Compound & Space group & Case & Theory & Remark & Result & experiment \\
\hline
hexagonal NbRe2N2 & P6_3/mmc, #194 & (0001) face & r2SCAN & - & surface energy 2.39 J/m2 & - \\
tetragonal ZnCN2 & I-4m2, #119 & - & r2SCAN & - & density ρ 3.36 g/cm3; energy relative to competing phases 5 meV per atom; cohesion energy 4.80 eV/atom & - \\
tetragonal W24Mo3TcGeAs & P4mm, #99 & - & r2SCAN & - & density ρ 17.35 g/cm3; DOS at EF 0.44 per eV per atom & - \\
orthorhombic Er3SiSe2 & Immm, #71 & - & r2SCAN & 4f moments left out & net spin moment 0.00 μ_B/atom & - \\
cubic perovskite SrSiO3 & - & - & r2SCAN & - & density ρ 5.55 g/cm3; energy relative to competing phases 278 meV per atom; cohesion energy 5.99 eV/atom & SrSiO3 (monoclinic, C2/c): density = 3.65 g/cm³ \\
cubic Lu2Se3 & Ia-3, #206 & - & r2SCAN & - & formation enthalpy -2.06 eV/atom & - \\
orthorhombic Ca2Pd3O5 & Cccm, #66 & - & r2SCAN & - & incompressibility 163 GPa & - \\
orthorhombic Mg5Zn2AlSbTe7 & Pmm2, #25 & - & HSE06 & - & computed lowest direct bandgap 2.51 eV & - \\